| compound | space group | system | theory | remark | result |
|---|---|---|---|---|---|
| CsMg2Zn2As3 | Pmmm | - | HISS | - | calculated width of the largest electronic gap close to E_F 1.687 eV; calculated energy gap between occupied and unoccupied states 1.687 eV |
| Na2AgPbCl6 | R3 | - | DFT (PBEsol) | - | electronic density of states near the Fermi level (within about 0.4 eV) 0.276 states/eV per atom |
| thallium fluoride | - | thin (010)-oriented layer, t ≈ 9 Å, outermost Tl atoms replaced with Cs | r2SCAN meta-GGA | - | calculated bandgap 3.86 eV |
| CaYAgAl | F-43m | (110) surface, 12.8 Å slab | r2SCAN meta-GGA | - | average nearest-neighbor distance ⟨d_NN⟩ 3.053 Å; film thickness measured between the outermost atomic centers 10.85 Å; minimum atomic pair distance r_min 2.925 Å |
| MgY3Rh8 | Cm | neutral vacancy on the Rh sublattice (VRh) (site 1 of 4), 36 atoms per supercell | DFT (PBEsol) | - | electronic density of states near the Fermi level (within about 0.4 eV) 0.782 states/eV per atom |
| Cu3Pd3Au6In4 | Fmmm | - | vdW-DF3-opt1 | - | calculated bandgap 0.00 eV |
| tetragonal Nb4N3 | - | substitutional Pb on the Nb site (PbNb) (5-fold site), on 1 of 20 sublattice sites | r2SCAN meta-GGA | - | electronic density of states near the Fermi level (within about 0.4 eV) 0.390 states/eV per atom |
| RbGaSbH | P3m1 | (11-20) surface, 8.7 Å film | r2SCAN meta-GGA | - | ionization potential (IP) 4.26 eV |
| FePt5 | P4/mmm | (101) surface, 8.0 Å slab | MEAM (force field) | - | γ_surf 2.30 J m⁻² |
| Na2LaYTe2S2 | P2/m | - | HSE06 hybrid DFT | - | calculated bandgap 2.12 eV |
| LaRh6Sn4 | P-6m2 | substitutional Pb on the Sn site (PbSn) (9-fold site), on 1 of 12 sublattice sites | r2SCAN meta-GGA | - | electronic density of states near the Fermi level (within about 0.4 eV) 0.472 states/eV per atom |
| Rb2AgNbS4 | - | (010) film, about 14 Å thick | vdW-DF-cx | - | ionization potential (IP) 4.61 eV |
| Au2BrI | Cmme | Co substituting for Au (6-fold site), 1 in 16 | rVV10 | - | ΔE_sub 1.03 eV |
| Hf2PdAu3 | P4mm | (110) surface, 4.9 Å slab | HISS | - | calculated bandgap 0.00 eV |
| Au2Cu2SnBi | I4mm | - | r2SCAN meta-GGA | - | cell length a 4.242 Å; cell parameter along the c axis 12.78 Å |
| Ba2CuP2O8 | C2/m | (001) surface, 13.2 Å film | r2SCAN meta-GGA | not the ground state | ionization potential (IP) 5.44 eV |
| YNb2O6 | C2/m | - | SevenNet-0 (machine-learned potential) | - | lowest zone-center optical phonon frequency (negative if imaginary) 58.39 cm-1 |
| CaAl2O4 | P21/m | H substituting for O (site 3 of 4), 1 in 16 | r2SCAN+rVV10 | - | net magnetic moment of the simulation cell (spin only) 1 μ_B; largest on-site spin moment 0.094 μ_B |
| RbSnInCl6 | P312 | - | DFT (PBEsol) | - | elastic stiffness coefficient c33 11.28 GPa; elastic stiffness coefficient c44 5.82 GPa; Hill-averaged Poisson ratio 0.373; longitudinal sound velocity v_l (polycrystalline) 2.482 km s⁻¹; transverse sound velocity v_t of the polycrystalline aggregate 1.116 km s⁻¹; Θ_D (elastic) 116.5 K |
| Ni8CuAu2 | C2/m | - | DFT (PBEsol) | - | average distance between Cu and its 12 nearest neighbours 2.583 Å; average distance between Au and its 12 nearest neighbours 2.576 Å |
| HfVBr6 | P-31m | neutral interstitial Li (Li_i), 24-atom cell, chemical potentials of the pure elements | DFT-LDA | doubtful: it includes the strain energy of another functional's geometry | formation energy E_f -1.60 eV |
| TiRuNiAl | F-43m | neutral vacancy on the Ni sublattice (VNi), 32 atoms per supercell | r2SCAN meta-GGA | - | electronic density of states near the Fermi level (within about 0.4 eV) 0.533 states/eV per atom |
| FrNa2SbS4 | I-42m | neutral vacancy on the Sb sublattice (VSb), 32 atoms per supercell | HSE06 hybrid DFT | - | calculated width of the largest electronic gap close to E_F 1.268 eV; calculated energy gap between occupied and unoccupied states 0.000 eV; net magnetic moment of the simulation cell (spin only) 1 μ_B; largest on-site spin moment 0.142 μ_B |
| MgTiCu4In2 | P4/mmm | neutral vacancy on the In sublattice (VIn) (site 1 of 2), 32-atom cell, chemical potentials of the pure elements | r2SCAN meta-GGA | - | formation energy E_f 1.81 eV |